| compound | space group | case | functional | result |
|---|---|---|---|---|
| PdSrP | P63/mmc | - | r2SCAN | root-mean-square band velocity at E_F 6.45 10⁵ m/s; a-axis plasma frequency 5.85 eV; intraband plasma frequency for b-axis polarisation 5.85 eV; plasma frequency for light polarized along c 0.86 eV |
| Ru4Mg4Y5 | I4/m | - | r2SCAN | E_f -0.22 eV atom⁻¹ |
| Cu2BaO4 | Cmmm | - | r2SCAN+U | volume 15.7 Å³ per atom |
| Sn4Mn6LuGe2 | P6/mmm | - | r2SCAN | net magnetic moment μ 0.00 Bohr magnetons per atom |
| W2CuLi2O8 | P-1 | - | r2SCAN+U | D_calc 6.84 g/cm³; energy above the lowest-energy combination of other phases -6 meV/atom |
| SrCaCuP2O8(01-1) surface | P-1 | - | r2SCAN+U | ionization energy 6.22 eV |
| MoLuO4 | P-1 | temperature: 300 | HSE06 | largest principal value of the lattice thermal conductivity tensor at 300 K (HSE06, phonon BTE) 8.52 W/mK; κ_L,avg (300 K, isotopically pure, BTE, HSE06) 6.92 W/mK; fraction of the scattering of heat-carrying phonons arising from four-phonon (4ph) processes in an HSE06 Boltzmann transport calculation at 300 K 3.6 %; Λ_50 at 300 K (phonon BTE, HSE06) 38.6 nm; κ_lat (a axis, 300 K, HSE06 BTE) 7.50 W/mK; lattice thermal conductivity κ_b at 300 K from HSE06 BTE calculations 7.05 W/mK |
| half-Heusler CoNbSb | - | - | PBEsol | K_0 175 GPa |
| NiAs2O4 | P42/mbc | - | r2SCAN+U | volume 13.8 Å³ per atom |
| AgZn2GaSe4 | I-42m | - | ensemble Monte Carlo (on r2SCAN's valleys corrected by HSE06) | (v_peak − v_d(2E_peak))/v_peak for electrons 35 %; electron v_d,max 1.83 10⁷ cm/s; electric field to reach 90% of the maximum electron drift velocity 17 kV/cm; μ_e along the field (Monte Carlo) 1200 cm² V⁻¹ s⁻¹; field E_p at the maximum of the electron velocity-field characteristic 22 kV/cm; ensemble-averaged electron energy at a field strength of 100 kV/cm 1.064 eV |
| AlGeO2 | R-3m | - | r2SCAN | relative spread of the superconducting gap over the Fermi surface (r2SCAN, with any SOC correction) 68 %; clean-limit λ_L (r2SCAN, SOC-corrected where applicable) 37 nm; ξ_clean (r²SCAN, incl. spin-orbit coupling correction, if any) 328 nm; product λ⟨ω²⟩ of EPC constant and mean square phonon frequency in r2SCAN, with any SOC correction 359 meV²; r2SCAN logarithmically averaged phonon energy ħω_log, with the spin-orbit coupling correction if any 14.9 meV |
| D03 triiron silicide | - | - | Meep, on r2SCAN | contrast for dense lines and spaces on the mask 98.1 %; mask ΔBF between two pitches 5.6 nm |
| CdCu2SiTe2Se2 | Fmm2 | - | an optimally tuned hybrid (PBE-based, with a spin-orbit correction) | calculated difference between the minimum direct gap and the fundamental gap with the optimally tuned hybrid functional 0.00 eV |
| Bi4AuRh | C2/m | - | r2SCAN+rVV10 | K_0 62 GPa |
| Ba5In2Sb6 | Pbam | - | r2SCAN+rVV10 | G 22 GPa; Young's modulus of elasticity 54 GPa |
| TiLaSbO6(2-1-12) surface | P312 | - | r2SCAN | surface energy γ 1.03 J m⁻² |